- gas-phase dissociation InMe2(OtBu) → InMe2 + OtBu: PBE0-D3(BJ)//ωB97X-D3(BJ) (remark: not checked against measurements) bond strength (BDE, 0 K) 3.28 eV
- pseudomorphic Au on Zn(0001): GGA-PBEsol (remark: the same calculation in r2SCAN+rVV10 missed its lab check on wetting) energy cost per film atom of growing monolayer 1 from strain-free bulk metal (negative when wetting is favoured) 0.26 eV, per-atom energy of added monolayer 2 with the unstrained bulk metal as zero 0.38 eV, Δγ for the first monolayer, bulk-metal reference 0.72 J/m2, first-layer binding energy per atom with respect to isolated gas-phase atoms (positive if bound) 3.47 eV, energy cost per atom of placing the first monolayer in the second layer, with the substrate's top layer above it -0.02 eV
- cation–anion co-doped tetragonal Hf0.5Zr0.5O2 (P42/nmc) with Nb on 12.5% of cation sites and N on 6.25% of anion sites, σ = 0, single SQS configuration, Hf14Zr14Nb4O60N4: HSE06 on r²SCAN+rVV10 geometries (remark: not checked against measurements) calculated bandgap energy (counting any defect levels) 4.40 eV
- pristine Ru(0001), reaction [C2H3O2]* + HfCl4 → Cl* + [C2H3O2]HfCl3* at a full inhibitor layer of acetic acid (bound by AcOH → C2H3O2* + ½ H2; 7.6 per nm²), less one molecule per cell,, in-plane cell area 1.57 nm²: r²SCAN+rVV10 q_Bader of the reacting Ru atom at the transition state 0.10 e, q_Bader of the reacting O atom at the transition state -1.24 e, q_Bader of the reacting Hf atom at the transition state 2.51 e, q_Bader of the reacting Cl atom at the transition state -0.62 e
- dissociative (e,2e) reaction of gas-phase RhOBr leading to neutral RhBr and the O⁺ ion: B2GP-PLYP-D3(BJ)//ωB97X-D3(BJ) (remark: not checked against measurements) thermochemical threshold Eth(0 K) 17.69 eV
- bare, unpassivated (10-10) AlN, C atom (in C2H6N; bonded to 3 H and N; one of 2 alike) of the adsorbed product of the step SiMe3(NMe2) → SiMe3* + NMe2*, adsorbate coverage of 1.08 per nm²: PBEsol ΔSCF on r²SCAN+rVV10 geometries (remark: its lab check passed, but had no case like this; the product may have lower forms) C 1s core-electron binding energy (CEBE) from the adsorbate-free substrate's vacuum level on a scale anchored to one measured line 289.96 eV
- polar orthorhombic (Pca21) ZrO2 with Y on 6.25% of the cation sites and compensating vacancies on 1.56% of the O sites, (001) film at -2% biaxial strain, one quasi-random Zr30Y2O63 cell: r²SCAN (remark: not checked against measurements) average clamped static dielectric constant 24.5, static dielectric constant normal to the film at fixed strain 28.4, average ion-clamped dielectric constant ε∞ 4.96, clamped static relative permittivity along a (long axis) 20.3, strain-clamped static dielectric constant εbb 24.6, static dielectric tensor component ε33 at fixed strain, with 3 along the polar axis c 28.4
- Hf0.5Zr0.5O2 (polar orthorhombic, No. 29) doped with Ta on 3.12% of cation sites and N on 1.56% of anion sites, stress-free, single Zr16Hf15TaO63N special quasirandom structure, lowest-barrier path found without constraints for polarization reversal in 32 formula units: r²SCAN (remark: not checked against measurements) barrier height for polarization switching 60.4 meV per formula unit
- wurtzite-structure GaN with 16.7% of its cation sites occupied by Lu, (0001) film, equibiaxial strain +1%, one SQS realization (Ga40Lu8N48), lowest unconstrained path found for polarization switching in 48 f.u.: HSE06 on r²SCAN+rVV10 geometries (remark: not checked against measurements) barrier height for polarization switching 88.2 meV per formula unit
- CaF2 in #225, boron at an interstitial site, dopant-favourable growth limit, μ_B − μ_B(elemental) = 0 eV: r²SCAN with HSE06 band edges (remark: a lower state may be missing; an unsure finite-size correction; not checked against measurements) formation energy in the +3 charge state with the Fermi level at the valence band maximum -10.71 eV, formation energy in the -3 charge state with the Fermi level at the valence band maximum 30.80 eV, defect formation energy with EF halfway between the VBM and CBM 3.45 eV
- vapor-phase ligand metathesis of TaCl5 with BH3 giving TaHCl4 and BH2Cl: ωB97X-D3(BJ) ΔSr(T = 298 K, P = 1 bar) 28.8 J/(mol K), zero-point energy correction to the reaction enthalpy 3.5 kJ mol⁻¹
- zinc-blende GaAs, copper substitutional on gallium: DD-RSH-CAM shortest Cu–As separation, defect charge 0 2.35 Å, Cu dopant offset from the lattice site at q = 0 0.03 Å, shortest Cu–As separation, defect charge -1 2.37 Å, Cu dopant offset from the lattice site at q = -1 0.02 Å, shortest Cu–As separation, defect charge -2 2.36 Å, Cu dopant offset from the lattice site at q = -2 0.03 Å
- polar orthorhombic (Pca2_1) Hf0.5Zr0.5O2, Gd on 3.12% of cation sites, Ga on 3.12% of cation sites, compensating O vacancies on 1.56% of O sites, zero stress, single Hf15Zr15GdGaO63 SQS, homogeneous polarization switching via the tetragonal phase: r²SCAN+rVV10 (remark: not checked against measurements) barrier height for polarization switching 38.9 meV per formula unit, energy offset of the reversed-polarization state from the starting state, without dopant migration 21.0 meV per formula unit, ferroelectric polarization Ps along c, half of the total reversal 2P_s 47.5 μC/cm2
- dissociation of adsorbed MoBr into adsorbed Mo and Br on Si-terminated Mo5Si3(110): harmonic transition-state theory on optB88-vdW//rev-vdW-DF2 (remark: the same calculation in rev-vdW-DF2 missed its lab check on barriers; the barrier may be too low, as DFT didn't follow the whole path) log10 k_fwd (s⁻¹) at 200 °C -1.1, log10 k_fwd (s⁻¹) at 300 °C 1.3, log10 k_fwd (s⁻¹) at 400 °C 3.1, 300 °C reverse rate constant per site at unit coverages, log10(k/s⁻¹) 5.5
- Pt in #225, free-standing [111] nanowire (d = 1.25 nm), 55 atoms/cell, 300 K, I ∥ wire axis: GGA-PBEsol (remark: not checked against measurements) ballistic quantum conductance at ΔEF = -0.2 eV 10.6 G₀, ballistic quantum conductance at ΔEF = -0.1 eV 9.06 G₀, ballistic quantum conductance at ΔEF = +0.1 eV 7.77 G₀, ballistic quantum conductance at ΔEF = +0.2 eV 6.71 G₀
- H-free a-SiO_xC_y with 9 at.% C (cell composition Si42C10O64), one CH4 molecule, at one supercell's bottleneck, ringed by 8 Si, 2 C and 6 O atoms and centred 1.42 Å from the nearest atom of the empty host, with a closest H–O contact of 2.03 Å: r²SCAN on r²SCAN+rVV10 geometries (remark: not checked against measurements; the glass is a bond-switching model) energy barrier for permeation from the gas phase to the highest saddle point on the most favourable path through the glass 4.79 eV, migration energy Em (deepest site to the peak of the lowest-barrier path across the glass) 4.89 eV
- the reaction Ir(hfac)(CO)2* + O* → Ir(CF3C(O)CC(CF3)O)(CO)2* + OH* on Ir(211), hfac: hexafluoroacetylacetonate: optB88-vdW//rev-vdW-DF2 (remark: this method puts whole depositions too far uphill) reaction energy at infinite separation of the adsorbed species 0.23 eV
- gas-phase fragmentation of the InF2(OH)⁻ anion to F⁻ and neutral InF(OH): ωB97M-V//ωB97X-D3(BJ) (remark: not checked against measurements) energy change on dissociation at 0 K 3.18 eV
- amorphous InGaZnO_x (In/Ga/Zn molar ratio 5/1/3), O atom (neighbours In at 2.12 Å (which has 6 O), In at 2.14 Å (6 O), In at 2.20 Å (5 O), In at 2.25 Å (6 O); 2.53 Å from the defect) at interstitial H (charge -1; as H on metal; nearest metals In at 1.9 Å, In at 1.9 Å, In at 2.5 Å, In at 2.8 Å and Zn at 3.3 Å): r²SCAN (remark: such values missed their lab check; a learned potential made the glass; usually not the lowest form at this charge; the sign means little, as η is near 1) ¹⁷O quadrupolar coupling constant C_Q 1.65 MHz, asymmetry parameter η of the electric field gradient tensor 0.83
- β-ZrF4(100), reaction Zr* + F* + CH4(g) → Zr(CH3)* + HF(g) at a top Zr atom (originally bonded to 6 F), 1.54 nm² cell: rev-vdW-DF2//r²SCAN+rVV10 (remark: not checked against measurements) energy change on ligand uptake 2.39 eV
- diamond(100)-(2×1), with one H on each dimer atom, band of the bend of CH bonded to three C (the lower in wavenumber of 2 such; 8 modes per cell), 1.0 nm² per periodic cell: rev-vdW-DF2 (remark: not checked against measurements; less sure, as it couples to atoms that were held) IR intensity per cell from the dynamic dipole normal to the surface 8.0 km/mol
- O/TiN(111) (1 ML in bulk-continuation N sites, 1/3 of the O present as OH), Mo atom (bonded to H and 5 Cl, and to Ti of the surface) of intact adsorbed MoCl5, adsorbate coverage of 1.08 per nm²: PBEsol ΔSCF on r²SCAN+rVV10 geometries (remark: not checked against measurements; an idealized termination; may be in another magnetic state; a bond of the surface opens; less sure for a transition metal in a compound) Mo 3d5/2 core-level shift vs. Mo bonded to 6 C in gaseous molybdenum hexacarbonyl (adsorbate-free surface work function added) -3.08 eV
- monoclinic (P21/c) Hf0.5Zr0.5O2 with N on 6.25% of the anion sites and compensating vacancies on 3.12% of the O sites, stress-free, one quasi-random Hf16Zr16O58N4 cell: GGA-PBEsol (remark: not checked against measurements) shortest edge length of the pseudo-cubic unit cell 5.134 Å, intermediate-length cell edge in the pseudocubic setting 5.185 Å, longest pseudocubic lattice parameter 5.300 Å
- boron- and gadolinium-codoped wurtzite AlN, with 16.7% and 16.7% of cation sites occupied, respectively, σ = 0, single SQS configuration, Al32B8Gd8N48: GGA-PBEsol stiffened longitudinal acoustic velocity along c 8.14 km/s
- Cl/Ge(001)-(2×1), neutral Sb atom on Ge's site, in-plane supercell area 1.28 nm²: r²SCAN+rVV10 (remark: this method missed its lab check) ΔE(9→top), negative when favorable -0.30 eV, E_seg(9→2), negative = favourable -0.20 eV, layer-9-to-layer-3 segregation energy, inter-row position, negative values favour segregation -0.13 eV, energy of the atom in the third layer under a dimer row relative to the ninth layer -0.15 eV, E_seg(9→4), inter-row site, negative = favourable -0.14 eV, energy of the atom in the fourth layer under a dimer row relative to the ninth layer -0.05 eV
- Rh(CH3)Cl2_ads on rhodium (111): r²SCAN+rVV10//rev-vdW-DF2 (remark: the same calculation in rev-vdW-DF2 missed its lab check; the slab's lower magnetic state isn't used) formation energy relative to Rh(s), CH4(g), HCl(g) and H2(g) -1.15 eV
- wurtzite-structure AlN with 8.33% of its cation sites occupied by B, Al44B4N48 SQS (one configuration), (0001) film strained biaxially by 0%, homogeneous +P to -P or reverse switching through the layered hexagonal structure: r²SCAN (remark: not checked against measurements) barrier height for polarization switching 400.1 meV per formula unit, energy offset of the reversed-polarization state from the starting state, without dopant migration 0.0 meV per formula unit
- aqueous germanium–hydrogen bond oxidation in the GeH(SiH3)F–H cluster model of SiGe with HO2⁻ as the oxidizing agent, 3 extra explicit H2O, [etchant] = 1 M, multistep oxidation pathway: LC-ωPBE-D3(BJ)/SMD//B3LYP-D4 (remark: this method missed its lab check; no saddle was found, so a constrained structure stands in for it) first transition-state free energy referenced to the reactants at infinite separation (germanium–oxygen bond formation, 25 °C) 17.1 kJ mol⁻¹
- anatase TiO2:Mg,F (1 Mg replacing Ti, 2 F replacing O, 8-formula-unit cell), lowest-energy ordering found, mechanically free, monoclinic Cm, ideal anatase axes chosen so that a ≤ b: r²SCAN+rVV10 (remark: not checked against measurements; includes local shifts around the defects) mean Ti polar displacement along the a axis 0.019 Å, mean Ti polar displacement along the b axis 0.000 Å, c component of the average Ti polar displacement 0.054 Å, ionic contribution to the polarization based on formal charges 8.9 μC/cm2
- adsorbed GeH4 on the clean (001) surface of C54-TiSi2, undissociated, 0.64 molecules/nm²: RPBE (remark: not checked against measurements; partly dissociated, with a bond stretched by over 18%; the thin slab distorts; the surface is metastable, as it has a lower form; at best metastable, as a reacted form is lower in r2SCAN+rVV10) binding energy to the surface (negative if bound) 0.11 eV
- H3O⁺-assisted hydrolysis of Si(CH3)(OH)2–OSi(OH)3 (a cluster mimicking low-k organosilica) at the Si–O bond in water, 3 additional explicit water molecules, 1 M etchant, direct pathway without an adduct, not the lowest path found: r²SCAN-D4/SMD//B3LYP-D4 (remark: this method missed its lab check; probably too high, as the hydronium must stay beside the bond) largest free energy barrier at 25 °C measured from the reactants or any preceding minimum 92.4 kJ mol⁻¹
- Al7BN8 in #8, chlorine at an interstitial site, atomically ordered alloy, each species in equilibrium with its pure elemental phase: rev-vdW-DF2 with HSE06 band edges (remark: a lower state may be missing; the guest may have taken a host atom's site; not checked against measurements) defect formation energy with EF halfway between the VBM and CBM 3.29 eV, ground-state defect charge for EF − EV = Eg/2 1 e